First-principles data

Crystal, Space group, Case, Method, Remark, ⁸⁹Y isotropic hyperfine coupling constant [MHz], ⁸⁹Y uniaxial hyperfine constant (A∥ − a_iso)/2 [MHz]
cubic yttria, "Ia-3, cubic", "substitutional fluorine impurity at the oxygen site next to a substitutional nitrogen impurity at the oxygen site, charge -1, spin 1/2, about C1 symmetry, nucleus: Y with 5 O at 2.22 to 2.35 Å and 1 F at 2.43 Å, 4.02 Å from the atom with the most spin", r2SCAN on HSE06 geometries, "hardly checked against measurements for such a metal; this charge is never the stable one; the orbital term is left out, and may be large; the isotropic part lacks core polarization", -30.7, -3.74